With DFT (r2SCAN), we obtain for chalcopyrite CuBSe2 (No. 122) a valence-band hole effective mass within the ab plane of 0.67 m₀ and a hole effective mass along c of 0.44 m₀. Calculations on BaCaGe3 (Cmcm) with DFT (r2SCAN) yield an average interband ε₂ between 800 and 2500 nm of 14. With DFT (r2SCAN), we obtain for tetragonal NiIrZn (No. 107) a V/N of 13 Å³/atom. Calculations on orthorhombic Ta3Nb2Ru (No. 74) with DFT (r2SCAN) yield a ΔH_f of -0.2 eV per atom. Calculations on trigonal SrMg2Br6 (No. 162) with r²SCAN+rVV10 shifted to the HSE06 gap yield a n_∞ of 1.80, an ε_∞ of 3.26, a 589 nm refractive index of 1.84, a Δn(λ → ∞) of 0.007, a double refraction for 589 nm light of 0.008 and a V-number of 36. Calculations on triclinic In2SiS3 (No. 2) with r²SCAN+rVV10 yield an EFG V_zz (Si) of 2.44 ×10²¹ V/m² and a silicon electric field gradient (EFG) asymmetry parameter of 0.97. Calculations on Ca2SnMoO6 (P21/c) with DFT (r2SCAN) yield an effective hole mass along a direction tilted 21° from the normal to the b–c plane of 4.2 m₀, a b-axis hole mass m_h,b of 4.6 m₀ and a hole effective mass along [10−1] of 30 m₀. With hybrid DFT (HSE06), we obtain for triclinic C12H12CuN2O2S (No. 2) a computed band gap E_g of 3.2 eV. With r²SCAN+rVV10, we obtain for C6H4Cl4GaNSTe (P-1) a conduction-band density-of-states effective mass of 5.4 m₀, a conduction-band effective DOS at 300 K of 3.2e+20 cm⁻³, a gap to the next-higher conduction band of 0.51 eV, a hole effective mass m_p* of 2.0 m₀, a m_h* (DOS) of 3.6 m₀ and an effective density of states for holes at T = 300 K of 1.7e+20 cm⁻³. With DFT (r2SCAN), we obtain for monoclinic MoRh2Pt4 (No. 12) an ω_p of 4.25 eV, a square root of the mean-square Fermi velocity of 3.53 ×10⁵ m/s, a ρ_0λ product of 10.8 ×10⁻¹⁶ Ω m², a plasma frequency along the direction where it is lowest of 3.99 eV, an ω_p,max of 4.50 eV and a resistivity–mean free path product along the best axis of 9.85 ×10⁻¹⁶ Ω m². With DFT (r2SCAN), we obtain for orthorhombic Sr4Y2Cu4Fe2O15 (No. 69) an average on-site plus induced spin moment μ_s per Cu of 0.65 μ_B and an average on-site plus induced spin moment μ_s per Fe of 3.72 μ_B. Calculations on cubic MoFe4Ir (No. 216) with r²SCAN + SOC yield a spin magnetisation of 1.39 T. Calculations on La5Ag2Au5 (C2/m) with DFT (r2SCAN) yield a mean La Bader volume of 23.3 Å³, a mean Ag Bader volume of 22.9 Å³ and a mean Au Bader volume of 30.6 Å³. With DFT (r2SCAN), we obtain for Rh3SiB (P21/m) a volume-normalised absorption cross-section of a small spherical particle in water over 400–700 nm of 14 μm²/μm³ and a volume-normalised absorption cross-section of a small spherical particle in water over 700–1350 nm of 5.8 μm²/μm³. Calculations on Na4(SeO4)2·3H2O (Fdd2) with DFT (r2SCAN) yield an elastic shear modulus of 18.7 GPa, a Young's modulus E of 47.4 GPa, a Poisson's ratio ν of 0.27, a crystal density of 2.81 g/cm3, a modulus of hydrostatic compression of 33.3 GPa and a universal anisotropy index A^U of 0.31. With DFT (r2SCAN), we obtain for monoclinic HfNb6Mo2 (No. 12) a magnitude of the Mo quadrupole coupling constant of 1.29 MHz and a highest Mo NQR frequency of 0.387 MHz.